Calculated properties

trigonal Ga₂Al₄P₅As [No. 156]; DFT-r2SCAN; formation energy per atom -0.6 eV/atom
rhombohedral SrCaS₂O₈ [No. 148], +1.6% uniaxial strain along [0001]; DFT-PBEsol; direction-averaged hole mass mh (harmonic mean) 2.597 mₑ; E(ε) − E(0) 0.293 meV per atom; tension-positive uniaxial stress 0.723 GPa